Simulation summary

crystal & symmetry & system & method & remark & result \\
\hline
galena (PbS) & Fm-3m & +2% biaxial strain in the (111) plane & PET-OMAD-S (machine-learned potential) & - & minimum optical phonon frequency ω$_{min}$ at the Γ point (imaginary modes negative) 48.97 cm-1 \\
Al$_2$Pt$_5$Y & I4/mmm, #139 & - & HSEsol & - & minimum optical phonon frequency ω$_{min}$ at the Γ point (imaginary modes negative) 78.34 cm-1 \\
Gd$_5$O$_{12}$ScTe & P1, #1 & - & PBEsol & - & magnetic moment per atom 1.84 μ_B/atom \\
Cd$_2$HgMgTe$_4$ & Pmm2, #25 & - & MACE-MPA-0 (machine-learned potential) & - & arithmetic mean of the Voigt and Reuss shear moduli 12.60 GPa; Young's modulus E in the Hill approximation 33.60 GPa; ν (Hill average) 0.334; polycrystalline longitudinal sound velocity 3.035 km/s; S-wave velocity of the polycrystalline material 1.516 km/s; Debye temperature derived from elastic moduli 152.8 K \\
RbVSe2 & I-4m2 & - & PBEsol+DMFT & - & largest long-lived d-shell local moment in the paramagnetic state 1.951 μB; highest instantaneous on-site magnetic moment of the d electrons 2.426 μB \\
Al$_4$GaInPd$_4$ & C2/m, #12 & - & PBEsol & without LO-TO splitting & highest phonon wavenumber at q = 0 (without LO–TO splitting) 334 cm-1 \\
CLiTi$_2$ & R3m, #160 & - & PBEsol & - & enthalpy of formation -0.39 eV/atom \\
Fe7Al2 & P-3m1 & - & r2SCAN+SOC & - & average DOS within approximately ±0.2 eV of the Fermi level 0.510 states/eV per atom; largest atomic spin magnetic moment 2.615 μB; maximum absolute site-resolved orbital moment m$_{orb}$ 0.067 μB \\